Simulation summary

formula  functional  remark  ΔE of dissociation at 0 K [eV]
the gas-phase dissociation SiHF3⁻ → SiHF2 + F⁻  ωB97M-V//ωB97X-D3(BJ)  not checked against measurements; the ion is at best metastable  2.92